formula & symmetry & method & remark & heat of formation [eV atom⁻¹] & experiment \\
\hline
Sr2ZrRuO6 & P4/mmm & rSCAN & not the ground state; doubtful: it includes the strain energy of another functional's geometry & -2.81 & - \\
marcasite FeS2 & Pnnm & SevenNet-l3i5 (machine-learned potential) & - & -0.54 & formation enthalpy -169.4 kJ/mol, or -0.5852 eV/atom (marcasite, 298 K) \\
Ti2AgAl5 & P2 & PBEsol & - & -0.16 & - \\
Cd2V2O7 & C2/m & PW91 & doubtful: it includes the strain energy of another functional's geometry & -2.03 & - \\
RuCu2 & Fm-3m & PBE & - & 0.89 & - \\
V3Cu3Sn2 & P-6m2 & MACE-MPA-0 (machine-learned potential) & - & 0.05 & - \\
Fe3Sn2 & R-3m & PBEsol & - & -0.05 & - \\
19H-SiC & - & SCAN & doubtful: it includes the strain energy of another functional's geometry & -0.34 & SiC (phase not stated): formation enthalpy -65.3 kJ/mol (298 K, marked uncertain) \\